CuCl2 (Pnnm) by DFT-HSE06 → computed VBM–CBM gap 2.9 eV
Bi4 Hg3 Sb2 (P-1, #2) by r2SCAN+rVV10 → volume per atom 31 A^3/atom
Hf1 Ni1 O3 (R-3, #148), neutral O vacancy defect by r2SCAN+U → net magnetic moment of the vacancy supercell relative to the pristine supercell 0.00 μB
As2 Mn1 O6 (P63/mcm, #193) by DFT-r2SCAN → computed smallest valence-to-conduction band separation at the same k-point 2.66 eV, bandgap calculated with spin–orbit coupling (SOC) 2.64 eV